DFT results

compound & symmetry & functional & remark & mixing enthalpy with respect to Fm$\bar{3}$m NaH and Fm$\bar{3}$m LiH [meV atom⁻¹] \\
\hline
NaLi3H4 & Pm-3m & PW91 & doubtful: it includes the strain energy of another functional's geometry & 58.44 \\